{"formula": "Si DB (back bonds: 2 Ge, 1 O) near the HfO2/SiO2/Si0.75Ge0.25(001) interface (Si0.75Ge0.25 pseudomorphic to Si)", "case": "0.4 Å into the Si0.75Ge0.25 from interface 4, the lower (001) face of Si0.75Ge0.25 against SiO2, total charge -1, reaction: Si-H + H in a bond of the channel → bare Si + H2", "xc": "HISS", "remark": "one path at one site in one model; the bonds that change differ from those named; the same calculation in HSE06 missed its lab check", "Ea,fwd [eV]": 1.79}
{"formula": "Hf0.5Zr0.5O2 (polar orthorhombic, No. 29) doped with Gd and Ta on 3.12% and 3.12% of the cation sites respectively", "case": "fully relaxed, one Hf15Zr15GdTaO64 special quasirandom structure (SQS), single-domain, x_1 along the long axis and x_3 along P, with P referenced to fluorite", "xc": "r2SCAN", "remark": "not checked against measurements", "stiffness coefficient C44 [GPa]": 90, "stiffness coefficient C55 [GPa]": 85, "stiffness coefficient C66 [GPa]": 126}
{"formula": "Ta(NMe2)5 adsorbed on bare monoclinic ZrO2(-111)", "case": "coverage 0.75 per nm², intact", "xc": "rev-vdW-DF2//r²SCAN+rVV10", "remark": "not checked against measurements; partly dissociated, with a bond stretched by over 18%", "E_slab+ads − E_slab − E_ads,free [eV]": -1.82}
{"formula": "gas-phase reaction SnH3Et → SnH2Et + H", "xc": "a collision-limit estimate on r²SCAN-D4//PBE0-D3(BJ)", "remark": "not checked against measurements", "log10 of an upper bound on the high-pressure rate constant in s⁻¹ at 200 °C": -17.0, "log10 of an upper bound on the high-pressure rate constant in s⁻¹ at 300 °C": -11.1, "log10 of an upper bound on the high-pressure rate constant in s⁻¹ at 400 °C": -6.9}